Crystal & Space group & Functional & Result \\
\hline
Co(C$_5$H$_3$ON$_4$)(N$_3$)·H$_2$O & P2$_1$/c & r²SCAN+rVV10 & crystal density 2.09 g/cm3; energy above the convex hull of competing phases 370 meV/atom; atomization energy per atom 4.75 eV/atom \\
Au$_2$Ga$_2$Zn & P6$_3$/mmc & r2SCAN & crystal density 10.71 g/cm3; energy above the convex hull of competing phases 37 meV/atom; atomization energy per atom 2.99 eV/atom; D(E$_F$) 0.32 per eV per atom \\